First-principles data

## layered LiCoO2 in R-3m, neutral H interstitial, under +2% of biaxial strain in the (0001) plane, 28-atom cell, from the pure elements
DFT (PBE) results
ΔEf: 1.3 eV

## fergusonite NbYO4 in C2/c, neutral yttrium-on-niobium antisite defect, relative to the pure elements, supercell of 24 atoms
r2SCAN meta-GGA results
remark: doubtful
ΔEf: 3.8 eV

## wurtzite CdO, neutral native oxygen interstitial, in-plane strain: -1% biaxial, plane: (0001), cell size: 36 atoms, μ_Cd at the Cd-rich limit
DFT (PBE) results
remark: doubtful: it includes the strain energy of another functional's geometry
ΔEf: 3.7 eV

## PdCoTe4 in P2/m, neutral palladium-on-cobalt antisite defect, -1.6% biaxial strain in the (001) plane ({10-10} of the parent hexagonal lattice), 24-atom supercell, relative to the pure elements
DFT-LDA results
ΔEf: -0.2 eV

## Ti4GaC2Bi in P-6m2, neutral gallium-on-carbon antisite defect, relative to the pure elements, supercell of 32 atoms
MACE-MPA-0 (machine-learned potential) results
ΔEf: 3.4 eV

## GeSiN2O in P21, neutral missing oxygen atom, relative to the pure elements, supercell of 30 atoms
SevenNet-0 (machine-learned potential) results
ΔEf: 5.0 eV

## WZ AlAs, neutral native aluminum interstitial, Al-rich case, periodic cell with 36 atoms
DFT-LDA results
remark: doubtful: it includes the strain energy of another functional's geometry
ΔEf: 2.7 eV

## InSc3N4 in R-3m, neutral missing nitrogen atom (next to 6 Sc), relative to the pure elements, supercell of 32 atoms
RPBE results
remark: doubtful: it includes the strain energy of another functional's geometry
ΔEf: 3.4 eV